HfCuSi2, (100) film, about 7 Å thick, with Ni for the outermost Cu / DFT (PBEsol) / density of states within about 0.2 eV of the Fermi level 0.527 states/eV per atom
Fe3Pt2Ni (space group C2/m) / hybrid DFT (HSE06) / density of states within about 0.2 eV of the Fermi level 0.424 states/eV per atom / spin polarisation near the Fermi level -39.54 % / largest spin moment on one atom 3.379 μB
Ag2CuIn4(001) slab (space group C2/m), 10.8 Å thick film / DFT (r2SCAN) (remark: doubtful) / density of states within about 0.2 eV of the Fermi level 0.406 states/eV per atom
Ta3W2Mo (space group P2/m) / DFT (r2SCAN) / density of states within about 0.2 eV of the Fermi level 0.711 states/eV per atom
MgLaCuGa2 (space group I-4m2), (100) surface, 4.3 Å film / hybrid DFT (HSE06) / density of states within about 0.2 eV of the Fermi level 0.645 states/eV per atom
W2ReS4Se2 (space group Cm), atomically thin sheet, 2L / HSE06+D3(BJ) / density of states within about 0.2 eV of the Fermi level 0.241 states/eV per atom
MgNi3(0001) slab (space group P6_3/mmc), 8.2 Å thick film / DFT (LDA) / density of states within about 0.2 eV of the Fermi level 1.333 states/eV per atom / spin polarisation near the Fermi level -53.61 % / largest spin moment on one atom 0.443 μB
Pt2AuAg3(0001) slab (space group P-3m1), 21.2 Å thick film / hybrid DFT (HSE06) (remark: doubtful) / density of states within about 0.2 eV of the Fermi level 0.281 states/eV per atom